First-principles data

We ran PBE0-D3(BJ)//ωB97X-D3(BJ) on the gas-phase dissociative ionization e⁻ + BiMe → Bi + CH3⁺ + 2 e⁻ (remark: not checked against measurements) and found that its 0 K thermochemical limit for the reaction is 11.80 eV.
We ran CCSD(T)//ωB97X-D3(BJ) on the gas-phase dissociative electron attachment e⁻ + WO(OMe) → WO⁻ + OCH3 (remark: not checked against measurements) and found that its 0 K thermochemical limit for the reaction is 3.39 eV.
When the gas-phase dissociative electron attachment e⁻ + SiCl2(OSiMe3) → SiCl(OSiMe3)⁻ + Cl is calculated with PBE0-D3(BJ)//ωB97X-D3(BJ) (remark: not checked against measurements), the 0 K thermochemical limit for the reaction is 2.32 eV.
We ran B2GP-PLYP-D3(BJ)//ωB97X-D3(BJ) on the gas-phase dissociative ionization e⁻ + AlMe → Al + CH3⁺ + 2 e⁻ (remark: not checked against measurements) and found that its 0 K thermochemical limit for the reaction is 12.74 eV.
We ran r2SCAN-D4//ωB97X-D3(BJ) on the gas-phase dissociative ionization e⁻ + InMe(SMe) → In(SMe) + CH3⁺ + 2 e⁻ (remark: not checked against measurements) and found that its 0 K thermochemical limit for the reaction is 11.01 eV.
When the gas-phase dissociative ionization e⁻ + SeMe(SH) → SeMe + SH⁺ + 2 e⁻ is calculated with r2SCAN-D4//ωB97X-D3(BJ) (remark: not checked against measurements), the 0 K thermochemical limit for the reaction is 12.75 eV.
We ran r2SCAN-D4//ωB97X-D3(BJ) on the gas-phase dissociative ionization e⁻ + PbO2 → PbO⁺ + O + 2 e⁻ (remark: not checked against measurements) and found that its 0 K thermochemical limit for the reaction is 10.99 eV.
We ran r2SCAN-D4//ωB97X-D3(BJ) on the gas-phase ion-pair dissociation e⁻ + CHFI$_2$ → CFI$_2$⁺ + H⁻ + e⁻ (remark: not checked against measurements) and found that its 0 K thermochemical limit for the reaction is 10.77 eV.
When the gas-phase ion-pair dissociation e⁻ + MoO$_3$ → MoO$_2$⁺ + O⁻ + e⁻ is calculated with PBE0-D3(BJ)//ωB97X-D3(BJ) (remark: not checked against measurements), the 0 K thermochemical limit for the reaction is 13.03 eV.
When the gas-phase dissociative electron attachment e⁻ + HfCl3(NHMe) → HfCl2(NHMe) + Cl⁻ is calculated with ωB97M-V//ωB97X-D3(BJ) (remark: not checked against measurements), the 0 K thermochemical limit for the reaction is 1.73 eV.
When the gas-phase dissociative ionization e⁻ + MoO2(OMe) → MoO2 + OCH3⁺ (rearranged) + 2 e⁻ is calculated with PBE0-D3(BJ)//ωB97X-D3(BJ) (remark: not checked against measurements), the 0 K thermochemical limit for the reaction is 11.65 eV.
When the gas-phase ion-pair formation e⁻ + HfH(vinyl)3 → HfH(vinyl)2⁺ + C2H3⁻ + e⁻ is calculated with B2GP-PLYP-D3(BJ)//ωB97X-D3(BJ) (remark: not checked against measurements), the 0 K thermochemical limit for the reaction is 9.35 eV.
We ran ωB97M-V//ωB97X-D3(BJ) on the gas-phase ion-pair dissociation e⁻ + TiF$_3$ → TiF$_2$⁺ + F⁻ + e⁻ (remark: not checked against measurements) and found that its 0 K thermochemical limit for the reaction is 10.80 eV.
We ran B2GP-PLYP-D3(BJ)//ωB97X-D3(BJ) on the gas-phase ion-pair formation e⁻ + 1-C4H8 → CH3CH2CHCH⁺ (rearranged) + H⁻ + e⁻ (parent molecule: 1-butene) (remark: not checked against measurements) and found that its 0 K thermochemical limit for the reaction is 11.27 eV.
We ran B2GP-PLYP-D3(BJ)//ωB97X-D3(BJ) on the gas-phase dissociative electron attachment e⁻ + NiH2 → NiH + H⁻ (remark: not checked against measurements; a ground state's spin is unsure; spin-contaminated) and found that its 0 K thermochemical limit for the reaction is 1.69 eV.
We ran B2GP-PLYP-D3(BJ)//ωB97X-D3(BJ) on the gas-phase dissociative ionization e⁻ + CoH(chd) → CoH + chd⁺ + 2 e⁻ (chd: 1,3-cyclohexadiene) (remark: not checked against measurements; spin-contaminated; an electronic state is unsure) and found that its 0 K thermochemical limit for the reaction is 9.83 eV.
We ran PBE0-D3(BJ)//ωB97X-D3(BJ) on the ion-pair channel e⁻ + CF$_3$CH$_2$CF$_3$(g) → CF$_3$CH$_2$⁺(g, rearranged) + CF$_3$⁻(g) + e⁻ (parent molecule: 1,1,1,3,3,3-hexafluoropropane) (remark: not checked against measurements) and found that its 0 K thermochemical limit for the reaction is 11.44 eV.
When the process SiOI$_2$(g) + e⁻ → SiOI(g) + I⁺(g) + 2e⁻ is calculated with CCSD(T)//ωB97X-D3(BJ) (remark: not checked against measurements), the 0 K thermochemical limit for the reaction is 12.90 eV.
When the gas-phase ion-pair process e⁻ + Cr(OH)$_2$ → Cr(OH)⁺ + OH⁻ + e⁻ is calculated with PBE0-D3(BJ)//ωB97X-D3(BJ) (remark: not checked against measurements), the 0 K thermochemical limit for the reaction is 10.06 eV.
When the gas-phase dissociative electron attachment e⁻ + OEt → HCHO + CH3⁻ (parent molecule: ethoxyl radical) is calculated with B2GP-PLYP-D3(BJ)//ωB97X-D3(BJ) (remark: not checked against measurements; a structure keeps a stray imaginary mode), the 0 K thermochemical limit for the reaction is 0.51 eV.
When the reaction CFClI(g) + e⁻ → CClI⁺(g) + F(g) + 2e⁻ is calculated with PBE0-D3(BJ)//ωB97X-D3(BJ) (remark: not checked against measurements), the 0 K thermochemical limit for the reaction is 12.82 eV.
When the gas-phase DEA reaction e⁻ + ZnBr → Zn + Br⁻ is calculated with B2GP-PLYP-D3(BJ)//ωB97X-D3(BJ) (remark: not checked against measurements), the 0 K thermochemical limit for the reaction is -1.61 eV.
When the process SeOCl(g) + e⁻ → SeCl(g) + O⁺(g) + 2e⁻ is calculated with ωB97M-V//ωB97X-D3(BJ) (remark: not checked against measurements), the 0 K thermochemical limit for the reaction is 17.63 eV.
We ran r2SCAN-D4//ωB97X-D3(BJ) on the gas-phase dissociative electron attachment e⁻ + SiH2(OtBu) → SiH(OtBu) + H⁻ (remark: not checked against measurements) and found that its 0 K thermochemical limit for the reaction is 1.89 eV.
We ran ωB97M-V//ωB97X-D3(BJ) on the reaction GeF$_2$(OH)(g) + e⁻ → GeF(OH)⁺(g) + F(g) + 2e⁻ (remark: not checked against measurements) and found that its 0 K thermochemical limit for the reaction is 13.46 eV.
We ran r2SCAN-D4//ωB97X-D3(BJ) on the reaction RhH(CO)$_2$(g) + e⁻ → RhH(CO)⁺(g) + CO(g) + 2e⁻ (remark: not checked against measurements) and found that its 0 K thermochemical limit for the reaction is 10.14 eV.
When the gas-phase dissociative electron attachment e⁻ + TaCl4(NC4H8) → TaCl4⁻ + NC4H8 (ligand: pyrrolidino) is calculated with r2SCAN-D4//ωB97X-D3(BJ) (remark: not checked against measurements; a ground state's spin is unsure), the 0 K thermochemical limit for the reaction is 1.53 eV.
We ran B2GP-PLYP-D3(BJ)//ωB97X-D3(BJ) on the gas-phase dissociative ionization e⁻ + PH2(OSiMe3) → PH(OSiMe3)⁺ + H + 2 e⁻ (remark: not checked against measurements) and found that its 0 K thermochemical limit for the reaction is 10.57 eV.
When the gas-phase ion-pair formation e⁻ + Hf(NMe2)(OH)2 → Hf(OH)2⁺ + NMe2⁻ + e⁻ is calculated with B2GP-PLYP-D3(BJ)//ωB97X-D3(BJ) (remark: not checked against measurements), the 0 K thermochemical limit for the reaction is 9.92 eV.
When the gas-phase dissociative electron attachment e⁻ + InCl2(StBu) → InCl2⁻ + StBu is calculated with r2SCAN-D4//ωB97X-D3(BJ) (remark: not checked against measurements), the 0 K thermochemical limit for the reaction is -0.42 eV.
When the gas-phase ion-pair dissociation e⁻ + YOBr → YO⁺ + Br⁻ + e⁻ is calculated with CCSD(T)//ωB97X-D3(BJ) (remark: not checked against measurements), the 0 K thermochemical limit for the reaction is 6.89 eV.
We ran B2GP-PLYP-D3(BJ)//ωB97X-D3(BJ) on electron-impact polar dissociation of Ga(NH$_3$) gas to Ga⁻ + NH$_3$⁺ (remark: not checked against measurements; an atom's spin-orbit lowering may be too small) and found that its 0 K thermochemical limit for the reaction is 10.23 eV.